Formula & Space group & System & Method & Remark & Result & measured \\
\hline
Co2Fe & P-6m2, no. 187 & under 4 GPa pressure & DFT-PBEsol & doubtful: a reported test of magnetic order or of stability may not show what is said of it & largest spin moment on one atom 1.573 μB & - \\
pyrophanite (manganese titanate) & R-3, no. 148 & +1% strain applied along the [0001] axis & PW91 & - & largest spin moment on one atom 4.218 μB & unstrained MnTiO3 (R-3): ordered moment = 4.6 μB (for Mn, neutron diffraction) \\
NbSe8Ti3 & P-4m2, no. 115 & under 1 GPa pressure & DFT-PBEsol & - & largest spin moment on one atom 0.576 μB & - \\
VHf2NbO8 & I-4 & on the lattice of AlHf2NbO8 & DFT-r2SCAN & doubtful & largest spin moment on one atom 1.486 μB & - \\
Al2FeLa3O9 & P4/mmm, no. 123 & - & WC & doubtful & largest spin moment on one atom 2.121 μB & - \\
LiNbO3-type manganese metastannate & - & (0001) plane strained biaxially by -4.5% & DFT-PBE & - & largest spin moment on one atom 4.157 μB; energy relative to the unstrained cell 45.56 meV/atom; mean in-plane stress, positive in tension -13.20 GPa & - \\
AgCr2O6Y & Pmn21, no. 31 & - & DFT-r2SCAN & - & largest spin moment on one atom 2.550 μB & - \\
AgCrSeTe & R3m, no. 160 & (0001) plane strained biaxially by +1.5% & MS2 & - & largest spin moment on one atom 2.754 μB & - \\